GaPSe$_4$ (space group P-42c, tetragonal) | r2SCAN+rVV10 shifted to the HSE06 gap | RI (long-wavelength limit) 2.49 | ε$_{inf}$ 6.20 | index of refraction at 589 nm 2.67 | long-wavelength refractive-index anisotropy 0.083 | optical birefringence at 589 nm 0.075 | E$_{onset}$ (direct absorption, α = 1/μm) 2.91 eV
InTiPSe5 (space group C2/m) | r2SCAN+rVV10 shifted to the HSE06 gap | RI (long-wavelength limit) 3.06 | ε$_{inf}$ 9.35 | index of refraction at 589 nm 3.43 | long-wavelength refractive-index anisotropy 0.475 | optical birefringence at 589 nm 0.693 | E$_{onset}$ (direct absorption, α = 1/μm) 1.18 eV
Mg2V2O7 (space group P-1) | r2SCAN shifted to the HSE06 gap | RI (long-wavelength limit) 2.01 | ε$_{inf}$ 4.04 | index of refraction at 589 nm 2.08 | long-wavelength refractive-index anisotropy 0.167 | optical birefringence at 589 nm 0.182 | Abbe's number 22
potassium selenocyanate (space group P2$_1$/c, monoclinic) | r2SCAN+rVV10 shifted to the HSE06 gap | RI (long-wavelength limit) 1.80 | ε$_{inf}$ 3.26 | index of refraction at 589 nm 1.85 | long-wavelength refractive-index anisotropy 0.315 | optical birefringence at 589 nm 0.354 | Abbe's number 23
AcCrAsO6 (space group C2) | r2SCAN+U shifted to the HSE06 gap | RI (long-wavelength limit) 2.02 | ε$_{inf}$ 4.06 | index of refraction at 589 nm 2.08 | long-wavelength refractive-index anisotropy 0.133 | optical birefringence at 589 nm 0.161 | Abbe's number 18
KFeCrF$_6$ (space group C2/c, monoclinic) | r2SCAN+U shifted to the HSE06 gap | RI (long-wavelength limit) 1.46 | ε$_{inf}$ 2.13 | index of refraction at 589 nm 1.47 | long-wavelength refractive-index anisotropy 0.022 | optical birefringence at 589 nm 0.025 | Abbe's number 56
Rb$_3$Bi(AsO$_4$)$_2$ (space group P-3m1, trigonal) | r2SCAN shifted to the HSE06 gap | RI (long-wavelength limit) 1.78 | ε$_{inf}$ 3.18 | index of refraction at 589 nm 1.82 | long-wavelength refractive-index anisotropy 0.020 | optical birefringence at 589 nm 0.021 | Abbe's number 32
RbHg$_2$I (space group Cmcm, orthorhombic) | r2SCAN+rVV10 shifted to the HSE06 gap | RI (long-wavelength limit) 2.62 | ε$_{inf}$ 6.84 | index of refraction at 589 nm 3.79 | long-wavelength refractive-index anisotropy 0.242 | optical birefringence at 589 nm 1.441 | E$_{onset}$ (direct absorption, α = 1/μm) 2.05 eV